| crystal | space group | method | result | measured |
|---|---|---|---|---|
| orthorhombic NaAg2SI | Amm2, #38 | r²SCAN+rVV10 | theoretical density 5.53 g/cm^3; decomposition energy (negative if stable) 59 meV atom⁻¹; cohesive energy (E_coh) 2.99 eV per atom | - |
| rhombohedral NaEu3O2F3 | R3m, #160 | DFT-PBE | theoretical density 6.37 g/cm^3; decomposition energy (negative if stable) 100 meV atom⁻¹; cohesive energy (E_coh) 4.84 eV per atom | - |
| orthorhombic Ba2Fe4AsP3 | Amm2, #38 | DFT (r2SCAN) | theoretical density 5.56 g/cm^3; decomposition energy (negative if stable) 4 meV atom⁻¹; cohesive energy (E_coh) 4.35 eV per atom; Fermi-level density of states 0.11 per eV per atom | - |
| triclinic Na2Ru(OH)6 | P-1, #2 | r²SCAN+rVV10 | theoretical density 3.21 g/cm^3; decomposition energy (negative if stable) 4 meV atom⁻¹; cohesive energy (E_coh) 3.95 eV per atom | - |
| rhombohedral yttrium oxide chloride | - | r²SCAN+D4 | theoretical density 4.00 g/cm^3; decomposition energy (negative if stable) -106 meV atom⁻¹ | - |
| monoclinic Li-Gd-Mg-Al compound LiGd2MgAl2 | C2/m, #12 | DFT (r2SCAN) | theoretical density 4.96 g/cm^3; decomposition energy (negative if stable) 36 meV atom⁻¹; cohesive energy (E_coh) 3.38 eV per atom; Fermi-level density of states 0.41 per eV per atom | - |
| zircon-type yttrium vanadate | - | r²SCAN+D3 | theoretical density 4.27 g/cm^3; decomposition energy (negative if stable) -199 meV atom⁻¹ | density = 4.22 g/cm³ (298 K) |
| monoclinic NiSiP4 | P21/c, #14 | DFT (r2SCAN) | theoretical density 4.01 g/cm^3; decomposition energy (negative if stable) 9 meV atom⁻¹; cohesive energy (E_coh) 4.10 eV per atom; Fermi-level density of states 0.12 per eV per atom | - |
| trigonal cesium zirconium fluoride CsZr2F9 | P321, #150 | DFT-PBE | theoretical density 2.97 g/cm^3; decomposition energy (negative if stable) -10 meV atom⁻¹; cohesive energy (E_coh) 5.57 eV per atom | - |
| β-zirconium monosilicide | - | DFT (r2SCAN) | theoretical density 5.62 g/cm^3; cohesive energy (E_coh) 6.16 eV per atom; Fermi-level density of states 0.244 per eV per atom | ZrSi (phase not stated): density = 5.56 g/cm³ (X-ray) |
| monoclinic sodium osmium oxide Na5OsO6 | C2/m, #12 | r²SCAN+rVV10 | theoretical density 4.78 g/cm^3; decomposition energy (negative if stable) -124 meV atom⁻¹; cohesive energy (E_coh) 4.26 eV per atom | - |
| monoclinic LiGaSi2O6 | Cc, #9 | DFT (r2SCAN) | theoretical density 2.12 g/cm^3; decomposition energy (negative if stable) 68 meV atom⁻¹; cohesive energy (E_coh) 5.74 eV per atom | - |
| monoclinic AuXeF5 | Cm, #8 | r²SCAN+D4 | theoretical density 5.94 g/cm^3; decomposition energy (negative if stable) 15 meV atom⁻¹ | - |
| monoclinic Li2ZnB2O5 | Cm, #8 | DFT (r2SCAN) | theoretical density 3.20 g/cm^3; decomposition energy (negative if stable) 53 meV atom⁻¹; cohesive energy (E_coh) 5.45 eV per atom | - |
| UB | Amm2 | DFT (r2SCAN) | theoretical density 15.53 g/cm^3; decomposition energy (negative if stable) 61 meV atom⁻¹; cohesive energy (E_coh) 6.21 eV per atom; Fermi-level density of states 1.01 per eV per atom | - |
| orthorhombic BaCO3 (barium carbonate) | Pmmn, #59 | DFT-PBE | theoretical density 4.73 g/cm^3; decomposition energy (negative if stable) 78 meV atom⁻¹; cohesive energy (E_coh) 6.03 eV per atom | BaCO3 (witherite, Pnma): density = 4.308 g/cm³ (calculated from unit cell) |